Computed values

rev-vdW-DF2 predicts that Al(N(CH3)2)Cp adsorbed on Al-terminated D023-ZrAl3(110) has a shortest bond from adsorbate Al to surface Zr of 2.74 Å, a shortest bond from adsorbate Al to surface Al of 2.78 Å, a shortest bond from adsorbate N to surface Al of 2.04 Å, a shortest bond from adsorbate C to surface Al of 2.46 Å, a Al-N bond length within the adsorbate of 1.97 Å and a C-N bond length within the adsorbate of 1.48 Å.